Calculated properties

We ran PBEsol+DMFT on Co3Ge3Pd2 (P3m1, No. 156) (at the lattice parameters of Co3Pd2Ni3) and found that its maximum dynamically screened moment of a d shell in the paramagnetic state is 0.557 μB, its largest instantaneous d-shell magnetic moment is 1.513 μB and its QP mass enhancement is 1.659.
We ran DFT-r2SCAN on HfN6VZr4 (C2/m, No. 12) and found that its formation energy is -1.51 eV per atom.